Simulation summary

PBEsol run on rhombohedral In3Sc4N7 (R3) finished: ΔHf = -1.06 eV atom⁻¹
PBEsol+D3 run on orthorhombic Cd2ZnHgS4 (Amm2) (remark: doubtful: it includes the strain energy of another functional's geometry) finished: ΔHf = -0.61 eV atom⁻¹
r2SCAN run on rhombohedral Co6Nb2Ta5 (R-3m) finished: ΔHf = -0.15 eV atom⁻¹
r2SCAN run on CoPt3Ni2 (C2/m) (remark: doubtful: it includes the strain energy of another functional's geometry) finished: ΔHf = -0.11 eV atom⁻¹
PET-OMAD-S (machine-learned potential) run on Hf3S3Se2Te (Cm) (remark: doubtful: it includes the strain energy of another functional's geometry) finished: ΔHf = -1.23 eV atom⁻¹
LDA run on K2Ag2GeS4 (Fddd) (remark: doubtful: it includes the strain energy of another functional's geometry) finished: ΔHf = -0.74 eV atom⁻¹
PET-OMat-S (machine-learned potential) run on SrCa2In2As4 (C2/m) finished: ΔHf = -0.78 eV atom⁻¹
r²SCAN+rVV10 run on ZrTi5Co4Si6 (Amm2) (remark: doubtful: it includes the strain energy of another functional's geometry) finished: ΔHf = -0.77 eV atom⁻¹
HSE06 run on monoclinic In2AuPd8 (C2/m) (remark: doubtful: it includes the strain energy of another functional's geometry) finished: ΔHf = -0.47 eV atom⁻¹
SevenNet-l3i5+D3(BJ) (machine-learned potential) run on monoclinic Ga4KRb3H4 (Pm) finished: ΔHf = -0.23 eV atom⁻¹
r2SCAN run on Ta3SiGe5 (C2) finished: ΔHf = -0.23 eV atom⁻¹
r²SCAN+SOC run on cubic IrRuZrSc (F-43m) finished: ΔHf = -0.93 eV atom⁻¹